Calculated properties

r²SCAN+rVV10 run on (001) orthorhombic TlFeBr3 surface in Pnma, #62, 7.5-Å-thick slab finished: electron affinity (EA) = 3.82 eV
r2SCAN run on InAlO3, (100) film, about 10 Å thick (on the ordered crystal's own axes) finished: electron affinity (EA) = 4.69 eV